Calculated properties

Compound  Case  Theory  Remark  Lowest segregation energy, referenced to a substitutional site in bulk Mo (negative values favour segregation) [eV]
chlorine at the coincidence-lattice interface of molybdenum (110) with the (0001) face of β-phase Si3N4  1 solute per 1.05 nm², 15:2 surface unit cell match, twist angle 19.5°, Si3N4 strain 3.6% and 1.5%  RPBE  not checked against measurements; an idealized interface, with no sites tried inside the Si3N4  -3.19